Fr2TlSbBr6 (Fm-3m) by r²SCAN shifted to the HSE06 gap + spin-orbit coupling => α at 589 nm (direct transitions only) 10 per μm, η_max of an ideal 0.5 μm thick solar cell (direct transitions only) 20.0 %
Bi4Th3 (I-43d, no. 220) by r²SCAN+rVV10 shifted to the HSE06 gap => α at 589 nm (direct transitions only) 48 per μm, η_max of an ideal 0.5 μm thick solar cell (direct transitions only) 3.1 %
CrN (chromium(III) nitride) (Immm, no. 71) by r²SCAN shifted to the HSE06 gap => α at 589 nm (direct transitions only) 9.5 per μm, η_max of an ideal 0.5 μm thick solar cell (direct transitions only) 17.9 %
ordered InAs0.75P0.25 (P-43m, no. 215) by r²SCAN+rVV10 shifted to the HSE06 gap => α at 589 nm (direct transitions only) 9.0 per μm, η_max of an ideal 0.5 μm thick solar cell (direct transitions only) 20.2 %
MnMg6Se8 (Fm-3m, no. 225) by r²SCAN shifted to the HSE06 gap => α at 589 nm (direct transitions only) 9.4 per μm, η_max of an ideal 0.5 μm thick solar cell (direct transitions only) 15.2 %
FeLuBa2O6 (Fm-3m, no. 225) by r²SCAN+U shifted to the HSE06 gap => α at 589 nm (direct transitions only) 0.00 per μm, η_max of an ideal 0.5 μm thick solar cell (direct transitions only) 12.8 %
NaEuHgSb (F-43m) by r²SCAN+rVV10 shifted to the HSE06 gap => α at 589 nm (direct transitions only) 80 per μm, η_max of an ideal 0.5 μm thick solar cell (direct transitions only) 23.8 %
PuMnF6 (Fm-3m, no. 225) by r²SCAN+U shifted to the HSE06 gap => α at 589 nm (direct transitions only) 0.00 per μm, η_max of an ideal 0.5 μm thick solar cell (direct transitions only) 1.8 %
Au2S (digold sulfide) (Pn-3m, no. 224) by r²SCAN shifted to the HSE06 gap + spin-orbit coupling => α at 589 nm (direct transitions only) 0.00 per μm, η_max of an ideal 0.5 μm thick solar cell (direct transitions only) 11.8 %
LiBa2CuH6 (Fm-3m) by r²SCAN shifted to the HSE06 gap => α at 589 nm (direct transitions only) 2.5 per μm, η_max of an ideal 0.5 μm thick solar cell (direct transitions only) 22.0 %
SnCu4Sr (F-43m, no. 216) by r²SCAN shifted to the HSE06 gap => α at 589 nm (direct transitions only) 120 per μm, η_max of an ideal 0.5 μm thick solar cell (direct transitions only) 5.3 %
Ru2Sb2O7 (Fd-3m, no. 227) by r²SCAN shifted to the HSE06 gap => α at 589 nm (direct transitions only) 71 per μm, η_max of an ideal 0.5 μm thick solar cell (direct transitions only) 18.1 %